Computed values

Yb2Ru2O7 (No. 227), 600 K; r2SCAN; lattice thermal conductivity 2.4 W/(m K); isotopically pure lattice thermal conductivity 2.4 W/(m K); lattice thermal conductivity in 100 nm grains 1.8 W/(m K); lattice thermal diffusivity 0.72 mm²/s; isochoric heat capacity 3.32 MJ/(m³ K); heat capacity weighted anharmonic linewidth percent of frequency 6.0
NiPdV2O8 (No. 164), 300 K; r2SCAN+U; lattice thermal conductivity 11 W/(m K); isotopically pure lattice thermal conductivity 11 W/(m K); lattice thermal conductivity in 100 nm grains 6.9 W/(m K); lattice thermal diffusivity 4.3 mm²/s; isochoric heat capacity 2.46 MJ/(m³ K); heat capacity weighted anharmonic linewidth percent of frequency 1.4
TaO2 (No. 88), 600 K; r2SCAN; lattice thermal conductivity 4.5 W/(m K); isotopically pure lattice thermal conductivity 4.5 W/(m K); lattice thermal conductivity in 100 nm grains 3.5 W/(m K); lattice thermal diffusivity 1.4 mm²/s; isochoric heat capacity 3.29 MJ/(m³ K); heat capacity weighted anharmonic linewidth percent of frequency 3.9
In6ReO12 (No. 148), 300 K; r2SCAN; lattice thermal conductivity 2.0 W/(m K); isotopically pure lattice thermal conductivity 2.0 W/(m K); lattice thermal conductivity in 100 nm grains 1.8 W/(m K); lattice thermal diffusivity 0.76 mm²/s; isochoric heat capacity 2.67 MJ/(m³ K); heat capacity weighted anharmonic linewidth percent of frequency 6.0
EuMg2Sb2 (No. 164), 600 K; r2SCAN+rVV10; lattice thermal conductivity (a) 2.8 W/(m K); lattice thermal conductivity (b) 2.8 W/(m K); lattice thermal conductivity (c) 2.9 W/(m K)
CuAlF6 (No. 148), 300 K; r2SCAN; lattice thermal conductivity 16 W/(m K); isotopically pure lattice thermal conductivity 16 W/(m K); lattice thermal conductivity in 100 nm grains 11 W/(m K); lattice thermal diffusivity 5.3 mm²/s; isochoric heat capacity 3.05 MJ/(m³ K); heat capacity weighted anharmonic linewidth percent of frequency 1.2
A15 Ta3Sn, 600 K; r2SCAN (remark: metallic, and in good metals electrons carry most of the heat; by r2SCAN, their part is 4.9 W/(m K) at 300 K; the lattice part leaves out scattering by electrons, so may be too high); lattice thermal conductivity 3.3 W/(m K); isotopically pure lattice thermal conductivity 3.3 W/(m K); lattice thermal conductivity in 100 nm grains 2.9 W/(m K); lattice thermal diffusivity 1.5 mm²/s; isochoric heat capacity 2.21 MJ/(m³ K); heat capacity weighted anharmonic linewidth percent of frequency 2.5
AlSiTe (No. 166), 300 K; r2SCAN+rVV10; lattice thermal conductivity 22 W/(m K); isotopically pure lattice thermal conductivity 24 W/(m K); lattice thermal conductivity in 100 nm grains 10 W/(m K); lattice thermal diffusivity 16 mm²/s; isochoric heat capacity 1.34 MJ/(m³ K); heat capacity weighted anharmonic linewidth percent of frequency 0.48
BiIn2Se4 (P4/nnc), at 300 K; r2SCAN+rVV10; lattice thermal conductivity 1.8 W/(m K); isotopically pure lattice thermal conductivity 1.8 W/(m K); lattice thermal conductivity in 100 nm grains 1.2 W/(m K); lattice thermal diffusivity 1.4 mm²/s; isochoric heat capacity 1.34 MJ/(m³ K); heat capacity weighted anharmonic linewidth percent of frequency 1.9
BaAs2O6 (No. 15), 300 K; r2SCAN; lattice thermal conductivity 4.0 W/(m K); isotopically pure lattice thermal conductivity 4.0 W/(m K); lattice thermal conductivity in 100 nm grains 3.1 W/(m K); lattice thermal diffusivity 1.9 mm²/s; isochoric heat capacity 2.10 MJ/(m³ K); heat capacity weighted anharmonic linewidth percent of frequency 1.5
NiMn2O6 (No. 162), 300 K; r2SCAN+U; lattice thermal conductivity 14 W/(m K); isotopically pure lattice thermal conductivity 15 W/(m K); lattice thermal conductivity in 100 nm grains 9.5 W/(m K); lattice thermal diffusivity 4.5 mm²/s; isochoric heat capacity 3.24 MJ/(m³ K); heat capacity weighted anharmonic linewidth percent of frequency 1.1
Ca2PtO4 (Cmmm), at 600 K; r2SCAN; lattice thermal conductivity (a) 6.5 W/(m K); lattice thermal conductivity (b) 5.9 W/(m K); lattice thermal conductivity (c) 19 W/(m K)
AgMgIrF6 (No. 163), 300 K; r2SCAN; lattice thermal conductivity 1.9 W/(m K); isotopically pure lattice thermal conductivity 1.9 W/(m K); lattice thermal conductivity in 100 nm grains 1.6 W/(m K); lattice thermal diffusivity 0.77 mm²/s; isochoric heat capacity 2.46 MJ/(m³ K); heat capacity weighted anharmonic linewidth percent of frequency 3.1
Sr3Ga3Ge2NbO14 (No. 150), 600 K; r2SCAN; lattice thermal conductivity 1.3 W/(m K); isotopically pure lattice thermal conductivity 1.3 W/(m K); lattice thermal conductivity in 100 nm grains 1.2 W/(m K); lattice thermal diffusivity 0.46 mm²/s; isochoric heat capacity 2.81 MJ/(m³ K); heat capacity weighted anharmonic linewidth percent of frequency 6.8
MnScAlS4 (Imma), at 300 K; r2SCAN; lattice thermal conductivity (a) 6.2 W/(m K); lattice thermal conductivity (b) 6.8 W/(m K); lattice thermal conductivity (c) 6.1 W/(m K)
Ag2BeGeSe4 (I-4), at 300 K; r2SCAN; lattice thermal conductivity 0.80 W/(m K); isotopically pure lattice thermal conductivity 0.81 W/(m K); lattice thermal conductivity in 100 nm grains 0.65 W/(m K); lattice thermal diffusivity 0.48 mm²/s; isochoric heat capacity 1.66 MJ/(m³ K); heat capacity weighted anharmonic linewidth percent of frequency 4.7
RhSbS4 (No. 12), 600 K; r2SCAN+rVV10; lattice thermal conductivity 12 W/(m K); isotopically pure lattice thermal conductivity 12 W/(m K); lattice thermal conductivity in 100 nm grains 7.5 W/(m K); lattice thermal diffusivity 6.3 mm²/s; isochoric heat capacity 1.93 MJ/(m³ K); heat capacity weighted anharmonic linewidth percent of frequency 1.4
GdNbO4 (No. 13), 300 K; r2SCAN; lattice thermal conductivity 6.5 W/(m K); isotopically pure lattice thermal conductivity 6.5 W/(m K); lattice thermal conductivity in 100 nm grains 4.5 W/(m K); lattice thermal diffusivity 2.6 mm²/s; isochoric heat capacity 2.53 MJ/(m³ K); heat capacity weighted anharmonic linewidth percent of frequency 2.1
Bi2Sb2S3 (No. 166), 300 K; r2SCAN+rVV10; lattice thermal conductivity 2.4 W/(m K); isotopically pure lattice thermal conductivity 2.4 W/(m K); lattice thermal conductivity in 100 nm grains 1.9 W/(m K); lattice thermal diffusivity 1.7 mm²/s; isochoric heat capacity 1.43 MJ/(m³ K); heat capacity weighted anharmonic linewidth percent of frequency 3.5
Ba2Y3Si2O8F5 (No. 32), 600 K; r2SCAN; lattice thermal conductivity 1.1 W/(m K); isotopically pure lattice thermal conductivity 1.1 W/(m K); lattice thermal conductivity in 100 nm grains 1.1 W/(m K); lattice thermal diffusivity 0.42 mm²/s; isochoric heat capacity 2.67 MJ/(m³ K); heat capacity weighted anharmonic linewidth percent of frequency 6.5
BaCuS3 (P21), at 300 K; r2SCAN+rVV10 (remark: metallic, and in good metals electrons carry most of the heat; the lattice part leaves out scattering by electrons, so may be too high); lattice thermal conductivity 1.7 W/(m K); isotopically pure lattice thermal conductivity 1.8 W/(m K); lattice thermal conductivity in 100 nm grains 1.2 W/(m K); lattice thermal diffusivity 1.1 mm²/s; isochoric heat capacity 1.59 MJ/(m³ K); heat capacity weighted anharmonic linewidth percent of frequency 3.1
CaYCuTe3 (No. 11), 300 K; r2SCAN+rVV10; lattice thermal conductivity 1.4 W/(m K); isotopically pure lattice thermal conductivity 1.4 W/(m K); lattice thermal conductivity in 100 nm grains 0.99 W/(m K); lattice thermal diffusivity 1.0 mm²/s; isochoric heat capacity 1.39 MJ/(m³ K); heat capacity weighted anharmonic linewidth percent of frequency 4.4
AlIrBr6 (No. 5), 300 K; r2SCAN+rVV10; lattice thermal conductivity (a) 6.5 W/(m K); lattice thermal conductivity (b) 6.2 W/(m K); lattice thermal conductivity (c) 1.6 W/(m K)
YAgSeS (P21), at 300 K; r2SCAN; lattice thermal conductivity 1.4 W/(m K); isotopically pure lattice thermal conductivity 1.5 W/(m K); lattice thermal conductivity in 100 nm grains 1.1 W/(m K); lattice thermal diffusivity 0.85 mm²/s; isochoric heat capacity 1.70 MJ/(m³ K); heat capacity weighted anharmonic linewidth percent of frequency 4.0